First-principles data

DFT-r2SCAN predicts that Br₄Cl₂LaSc (Pm, no. 6) (ε_[001] = -0.75%, uniaxial) (remark: doubtful: the cell may not be fully relaxed) has an electron effective mass m* of 2.22 m_e.
vdW-DF gives monoclinic Li₂MnO₃ (+3% isotropic strain within the (001) plane) (remark: doubtful) an electron effective mass m* of 4.61 m_e.
DFT-r2SCAN gives Pb₃Se₂Sn₂Te₃ (I4mm, no. 107) (ε_[110] = +3%, uniaxial) an electron effective mass m* of 0.34 m_e.
SCAN gives In2GaAlO6 (P-6m2) an electron effective mass m* of 0.25 m_e.
DFT-r2SCAN gives H₄Na₂Pt (I4/mmm, no. 139) an electron effective mass m* of 0.55 m_e.
DFT-r2SCAN predicts that PbAl2SnO6 (I-42m) has an electron effective mass m* of 0.68 m_e.
WC gives CdMn₂O₄ (cadmium manganite) (Fddd, no. 70) an electron effective mass m* of 0.85 m_e.
AM05 gives Rb2KInF6 (Fm-3m) an electron effective mass m* of 0.57 m_e.
r2SCAN+D3(BJ) predicts that GeO₈SiSn₂ (P2/m, no. 10) has an electron effective mass m* of 0.24 m_e.
DFT-r2SCAN gives Ge₃PbTe₄ (Pm, no. 6) an electron effective mass m* of 0.17 m_e.
DFT-PBEsol gives BiH₆Sc (Fm3̄m, no. 225) an electron effective mass m* of 1.38 m_e.
PBE+D2 predicts that ScGe2SbTe5 (P3m1) (remark: doubtful) has an electron effective mass m* of 0.48 m_e.
DFT-PBE predicts that GeP₈Si₅ (Cc, no. 9) has an electron effective mass m* of 0.40 m_e.
DFT-PBEsol predicts that AlCl₈Mg₂Tl (Cmmm, no. 65) has an electron effective mass m* of 0.65 m_e.
LAK gives cubic barium zirconate (Pm3̄m, no. 221) an electron effective mass m* of 0.54 m_e.
DFT-PBE predicts that BaHf₂O₆Pb (P4/mmm, no. 123) has an electron effective mass m* of 0.66 m_e.
DFT-PBEsol gives La2Sc2InGa2N7 (Imm2) an electron effective mass m* of 0.91 m_e.
DFT-PBEsol gives Mg₂O₆SiSn (R3, no. 146) an electron effective mass m* of 0.35 m_e.
PBE+D3(BJ) predicts that HfS₈Sn₃ (C2/m, no. 12) has an electron effective mass m* of 0.46 m_e.
DFT-PBE predicts that Li₁₆N₈Nb₂O (R3̄, no. 148) (+1.6% isotropic strain within the (0001) plane) has an electron effective mass m* of 1.02 m_e.
DFT-PBE predicts that GeN₈Si₂Sn₃ (Pm, no. 6) ((100) plane strained biaxially by +1.5%, remaining dimensions unchanged) has an electron effective mass m* of 0.20 m_e.
revPBE+D3(BJ) gives GaP (gallium phosphide) (R3̄m, no. 166) (at p = 12 GPa) an electron effective mass m* of 0.27 m_e. In experiments on GaP (zincblende, F-43m) at ambient pressure, the electron mass is 0.35 m_e.
DFT (LDA) predicts that MoS₄W (R3m, no. 160) (+2% isotropic strain within the (0001) plane) has an electron effective mass m* of 0.62 m_e.
DFT-PBE gives Ba₂FN (P3̄m1, no. 164) ((0001) plane strained biaxially by +4.5%, remaining dimensions unchanged) an electron effective mass m* of 0.31 m_e.
DFT-PBEsol gives a 2D form of GeS₂Se₂Sn (strained +2.4% along both in-plane axes) an electron effective mass m* of 0.33 m_e.
vdW-DF-C09 gives FH₂Y (P4/mmm, no. 123) an electron effective mass m* of 0.76 m_e.
r2SCAN+rVV10 predicts that I₂SSb₂Se (Pmn2₁, no. 31) (ε_[010] = +2.4%, uniaxial) has an electron effective mass m* of 0.33 m_e.
LAK gives CdMg₂O₄Zn (P4/mmm, no. 123) an electron effective mass m* of 0.25 m_e.
revPBE gives GeO₂Zn (Cmc2₁, no. 36) an electron effective mass m* of 0.35 m_e.
DFT-PBE gives Hf₂O₆Zr (I4/mmm, no. 139) (at p = 4 GPa) an electron effective mass m* of 0.93 m_e.
rVV10 gives O₆Pb₂SnTi (P4mm, no. 99) an electron effective mass m* of 0.47 m_e.
DFT-PBE gives ZnSiO₃ (zinc metasilicate) (R32, no. 155) ((0001) plane strained biaxially by +2%, remaining dimensions unchanged) an electron effective mass m* of 0.28 m_e.